{"compound": "monoclinic BeGaSiP3", "space_group": "C2", "method": "r2SCAN+rVV10", "net spin moment [μB/atom]": 0.00}
{"compound": "VCrCo2Si2", "space_group": "P21/m", "method": "DFT (r2SCAN)", "net spin moment [μB/atom]": 0.00}
{"compound": "MnTi2Se6", "space_group": "P-31m", "method": "rev-vdW-DF2", "V/N [Å³/atom]": 21.3}
{"compound": "RbNbO3", "space_group": "P63/mmc", "method": "DFT (r2SCAN)", "E_f [eV per atom]": -2.64}
{"compound": "Ca2AlVO6", "space_group": "P21", "method": "DFT (r2SCAN)", "E_f [eV per atom]": -3.13}
{"compound": "rhombohedral Sc4N", "space_group": "R-3m", "method": "DFT (r2SCAN)", "remark": "the magnetic order is undecided", "maximum atomic magnetic moment μ_max [μ_B]": 0.48, "μ0M [T]": 0.18, "magnitude of the spin polarisation of the Fermi-level density of states [%]": 7, "energy advantage of parallel spin alignment over the best alternative arrangement [meV per magnetic atom]": 0.0}
{"compound": "rhombohedral FeV(BO3)2", "space_group": "R-3", "system": "element: V", "method": "PBEsol+U+V (U and V by linear response)", "maximum local magnetic moment (PBEsol+U+V) [μ_B]": 4.02}
{"compound": "hydrophilite (CaCl2)", "method": "the relaxation of a second structure type (r2SCAN)", "DFT energy gap shift ΔEg on conversion to the rutile-type polymorph [eV]": -0.10, "volumetric change ΔV/V on conversion to the rutile-type polymorph [%]": 1.4}
{"compound": "monoclinic InBS3", "space_group": "P21/c", "method": "r2SCAN+rVV10", "V/N [Å³/atom]": 20.6}
{"compound": "monoclinic TiReO4", "space_group": "C2/m", "method": "hybrid DFT (HSE06)", "calculated min. direct gap [eV]": 1.76}
{"compound": "hexagonal Bi2PtO6", "space_group": "P63/mcm", "method": "r2SCAN+rVV10", "net spin moment [μB/atom]": 0.00}
{"compound": "rhombohedral Al3CrO6", "space_group": "R32", "method": "r2SCAN+U", "bulk elastic modulus [GPa]": 250}
{"compound": "monoclinic NaAuHfO3", "space_group": "C2/m", "method": "DFT (r2SCAN)", "E_f [eV per atom]": -2.36}
{"compound": "trigonal CuMgMnPtSe4", "space_group": "P3m1", "method": "r2SCAN+rVV10", "E_f [eV per atom]": -0.73}
{"compound": "CoRuO2(BO3)", "space_group": "P21/c", "method": "r2SCAN+U", "maximum atomic magnetic moment μ_max [μ_B]": 2.62, "μ0M [T]": 0.15}
{"compound": "triclinic CrRuO5", "space_group": "P-1", "method": "r2SCAN+rVV10", "net spin moment [μB/atom]": 0.03}